Computed values

formula  space group  system  method  remark  bulk modulus B [GPa]  expt.
RhAuS2  P2/c  in the AuCoS2 lattice  r2SCAN meta-GGA  -  179  -
Cd2ZnTi  P4/mmm  -  r2SCAN meta-GGA  doubtful: a missing or small moment may come from starting with too little spin, or none  93  -
Bi6TeO12  R-3  -  SevenNet-l3i5 (machine-learned potential)  -  84  -
Zn3Pd4Mg  P4/mmm  -  DFT (PBEsol)  -  149  -
InB5P3As3  Cm  -  SevenNet-0 (machine-learned potential)  -  117  -
Ru5IrTaTi  Pmm2  in the TiTaIrCo5 lattice  DFT (PBEsol)  -  611  -
NaPdSb  P63/mmc  -  PET-OMat-S (machine-learned potential)  -  64  -
GaV6Ta4Si  P-3m1  -  PET-OMat-S (machine-learned potential)  -  183  -
Au4Hf  I4/m  -  DFT (PBEsol)  -  177  -
Cd6STe5  P3m1  -  PET-MAD-S 1.6 (machine-learned potential)  -  39  -
ε-Fe  -  -  SevenNet-0 (machine-learned potential)  -  172  Fe (α, bcc, Im-3m): bulk modulus 173 GPa (single crystal, 298 K, derived from measured single-crystal elastic constants)
ZrFe4Al8  I4/mmm  at 5 GPa  r2SCAN meta-GGA  -  153  -
GaY2Sc2N5  R-3m  -  PBEsol0  -  207  -
BaTeF6  C2  -  DFT (PBEsol)  -  33  -
InRhNbLi  F-43m  -  r2SCAN meta-GGA  -  149  -
Lu2AsTe  P3m1  -  PET-OMAD-S (machine-learned potential)  -  57  -